DFT results

SiH₄ adsorbed on AlN(10-10), with one F on each top Al and one H on each top N (intact molecule, surface coverage 1.08 nm^-2) was studied in rev-vdW-DF2//r2SCAN+rVV10 (remark: not checked against measurements), where its adsorption energy (negative if bound) equals -0.27 eV.
Within RPBE//rev-vdW-DF2, adsorbed MoO₂Cl on Si-terminated Mo₅Si₃(110) (remark: the same calculation in rev-vdW-DF2 missed its lab check) is found to have an adsorption energy (negative if bound) of -2.45 eV and a formation energy (against Mo(s), HCl(g), H2O(g) and H2(g)) of -1.15 eV.
Within r2SCAN+rVV10, adsorbed HF on clean InP(110) (intact molecule, surface coverage 0.68 nm^-2) (remark: this method missed its lab check) is found to have an adsorption energy (negative if bound) of -0.68 eV.
adsorbed BHF₂ on Mo(111) was studied in rev-vdW-DF2 (remark: this method missed its lab check), where its adsorption energy (negative if bound) equals -1.18 eV and its formation energy (against HF(g), BH3(g) and H2(g)) equals -4.13 eV.